At the HSE06 level, the ($\mathrm{Ti_{Hf}}$ + $\mathrm{Li_{i}}$) complex in monoclinic hafnium dioxide (charge 0, spin 1/2, about C1 symmetry, nucleus: O with 1 Li at 2.07 Å, 3 Hf at 2.17 to 2.25 Å and 1 Ti at 2.24 Å, 2.24 Å from the atom with the most spin) shows an isotropic part of the ¹⁷O hyperfine tensor of 1.95 MHz, a uniaxial hyperfine constant b of the oxygen-17 nucleus (A∥ = a + 2b) of -1.92 MHz, an oxygen-17 quadrupole coupling constant (QCC) of 0.85 MHz, a η$_Q$ of 0.25, a ∫(ρ↑ − ρ↓) dV over the atom's Voronoi cell of 0.011 electrons and a PAW-sphere p spin population of the atom of 0.001 electrons. According to DD-PBE0 on HSE06 geometries, the point defect $\mathrm{Os_{Ti}}$ in tetragonal strontium titanium oxide (No. 140) (charge +3, spin 1/2, about C1 symmetry, nucleus: O with 2 Ti at 1.89 to 2.02 Å and 4 Sr at 2.74 to 2.78 Å, 4.35 Å from the atom with the most spin) (remark: some of the distortion may be the host's own) has an isotropic part of the ¹⁷O hyperfine tensor of -1.14 MHz, a uniaxial hyperfine constant b of the oxygen-17 nucleus (A∥ = a + 2b) of -1.31 MHz, an oxygen-17 quadrupole coupling constant (QCC) of -0.86 MHz and a ∫(ρ↑ − ρ↓) dV over the atom's Voronoi cell of 0.007 electrons. At the r2SCAN on HSE06 geometries level, the ($\mathrm{N_{O}}$ + $\mathrm{P_{Si}}$) complex in tetragonal hafnium(IV) silicate (No. 141) (charge -1, spin 1/2, about C1 symmetry, nucleus: O with 1 Si at 1.61 Å and 2 Hf at 2.18 to 2.19 Å, 2.19 Å from the atom with the most spin, the higher in isotropic coupling's size of 2 such) (remark: this charge is never the stable one; in a test radical the isotropic part was over 25% off the all-electron value) shows an isotropic part of the ¹⁷O hyperfine tensor of 2.73 MHz and a uniaxial hyperfine constant b of the oxygen-17 nucleus (A∥ = a + 2b) of -0.93 MHz. At the r2SCAN on HSE06 geometries level, the point defect $\mathrm{Pb_{Zr}}$ in monoclinic zirconium oxide (No. 14) (charge -1, spin 1/2, about C1 symmetry, nucleus: O with 2 Zr at 2.03 to 2.06 Å and 1 Pb at 2.30 Å, 2.3 Å from the atom with the most spin) (remark: this charge is never the stable one; in a test radical the isotropic part was over 25% off the all-electron value) shows an isotropic part of the ¹⁷O hyperfine tensor of -22.2 MHz and a uniaxial hyperfine constant b of the oxygen-17 nucleus (A∥ = a + 2b) of -9.86 MHz. According to HSE06, the ($\mathrm{B_{Mg}}$ + $\mathrm{V_{Mg}}$) complex in B1 magnesium monoxide (charge 0, spin 1/2, about Cs symmetry, nucleus: O with 5 Mg at 2.13 to 2.23 Å, with the most spin) (remark: HSE06, which gave the structure, may spread the hole too far) has an isotropic part of the ¹⁷O hyperfine tensor of -44.6 MHz, a uniaxial hyperfine constant b of the oxygen-17 nucleus (A∥ = a + 2b) of -115 MHz, an oxygen-17 quadrupole coupling constant (QCC) of -14.6 MHz, a η$_Q$ of 0.03, a ∫(ρ↑ − ρ↓) dV over the atom's Voronoi cell of 0.779 electrons and a s-orbital spin population in the atom's PAW sphere of 0.011 electrons. According to PBEsol on HSE06 geometries, Mn on Sn's site in rutile SnO2 (P42/mnm) (charge -1, spin 2, about C2h symmetry, nucleus: O with 2 Sn at 2.04 Å and 1 Mn at 2.05 Å, 2.05 Å from the atom with the most spin, mean of 2 alike) has an isotropic part of the ¹⁷O hyperfine tensor of -12.8 MHz, a uniaxial hyperfine constant b of the oxygen-17 nucleus (A∥ = a + 2b) of 0.36 MHz, an oxygen-17 quadrupole coupling constant (QCC) of 6.49 MHz and a ∫(ρ↑ − ρ↓) dV over the atom's Voronoi cell of 0.031 electrons. At the DD-PBE0 on HSE06 geometries level, the ($\mathrm{Mg_{Al}}$ + $\mathrm{Si_{Al}}$) complex in alpha-aluminium oxide (charge -1, spin 1/2, about C1 symmetry, nucleus: O with 1 Si at 1.73 Å and 3 Al at 1.89 to 2.09 Å, 1.73 Å from the atom with the most spin) (remark: this charge is never the stable one) shows an isotropic part of the ¹⁷O hyperfine tensor of -86.1 MHz, a uniaxial hyperfine constant b of the oxygen-17 nucleus (A∥ = a + 2b) of -7.23 MHz and a ∫(ρ↑ − ρ↓) dV over the atom's Voronoi cell of 0.047 electrons. According to DD-PBE0 on HSE06 geometries, the ($\mathrm{F_{O}}$ + $\mathrm{V_{O}}$) complex in rutile germanium oxide (charge 0, spin 1/2, about C2v symmetry, nucleus: O with 3 Ge at 1.85 to 1.87 Å, 1.87 Å from the atom with the most spin, mean of 2 alike) has an isotropic part of the ¹⁷O hyperfine tensor of -56.6 MHz, a uniaxial hyperfine constant b of the oxygen-17 nucleus (A∥ = a + 2b) of -8.54 MHz, an oxygen-17 quadrupole coupling constant (QCC) of 7.40 MHz and a ∫(ρ↑ − ρ↓) dV over the atom's Voronoi cell of 0.052 electrons. According to PBEsol on HSE06 geometries, the ($\mathrm{Mg_{Zn}}$ + $\mathrm{Sn_{Zn}}$) complex in wurtzite zinc monoxide (charge +1, spin 1/2, about Cs symmetry, nucleus: O with 1 Mg at 2.02 Å, 1 Sn at 2.02 Å and 2 Zn at 2.05 Å, 2.02 Å from the atom with the most spin) (remark: probably depends on the cell's size) has an isotropic part of the ¹⁷O hyperfine tensor of -82.5 MHz, a uniaxial hyperfine constant b of the oxygen-17 nucleus (A∥ = a + 2b) of -6.53 MHz, an oxygen-17 quadrupole coupling constant (QCC) of -3.44 MHz and a ∫(ρ↑ − ρ↓) dV over the atom's Voronoi cell of 0.055 electrons. At the r2SCAN on HSE06 geometries level, C on Si's site next to Zr on Si's site in alpha-quartz SiO2 (P3221) (charge -1, spin 1/2, about C1 symmetry, nucleus: O with 1 C at 1.31 Å and 1 Zr at 2.00 Å, 1.31 Å from the atom with the most spin) (remark: a lower, rearranged state exists; in a test radical the isotropic part was over 25% off the all-electron value) shows an isotropic part of the ¹⁷O hyperfine tensor of -78.0 MHz and a uniaxial hyperfine constant b of the oxygen-17 nucleus (A∥ = a + 2b) of -16.2 MHz. According to DD-PBE0 on HSE06 geometries, the ($\mathrm{F_{O}}$ + $\mathrm{V_{O}}$) complex in tetragonal zirconium(IV) silicate (No. 141) (charge 0, spin 1/2, about Cs symmetry, nucleus: O with 1 Si at 1.68 Å and 2 Zr at 2.13 to 2.27 Å, 1.68 Å from the atom with the most spin, mean of 2 alike) (remark: this charge is never the stable one) has an isotropic part of the ¹⁷O hyperfine tensor of -2.33 MHz, a uniaxial hyperfine constant b of the oxygen-17 nucleus (A∥ = a + 2b) of -2.80 MHz, an oxygen-17 quadrupole coupling constant (QCC) of -3.19 MHz and a ∫(ρ↑ − ρ↓) dV over the atom's Voronoi cell of 0.018 electrons. At the r2SCAN on HSE06 geometries level, the ($\mathrm{Zr_{Ga}}$ + $\mathrm{O_{i}}$) complex in monoclinic gallia (charge 0, spin 1/2, on the Ga site with 6 O at a mean 2.00 Å, about C1 symmetry, nucleus: O with 1 Ga at 2.00 Å, 2 O at 2.05 to 2.19 Å and 1 Zr at 2.08 Å, part of the defect and with the most spin) (remark: this charge is never the stable one; in a test radical the isotropic part was over 25% off the all-electron value) shows an isotropic part of the ¹⁷O hyperfine tensor of -74.6 MHz and a uniaxial hyperfine constant b of the oxygen-17 nucleus (A∥ = a + 2b) of -101 MHz. According to r2SCAN on HSE06 geometries, the ($\mathrm{F_{O}}$ + $\mathrm{W_{Hf}}$) complex in hafnium zirconate (No. 7) (polar orthorhombic phase, Hf and Zr in alternate (001) planes, charge -1, spin 1, on the O site with 2 Hf and 1 Zr at a mean 2.11 Å, about C1 symmetry, nucleus: O with 2 Zr at 1.99 to 2.10 Å and 1 W at 2.06 Å, 2.06 Å from the atom with the most spin) (remark: in a test radical the isotropic part was over 25% off the all-electron value) has an isotropic part of the ¹⁷O hyperfine tensor of -5.49 MHz and a uniaxial hyperfine constant b of the oxygen-17 nucleus (A∥ = a + 2b) of -3.10 MHz.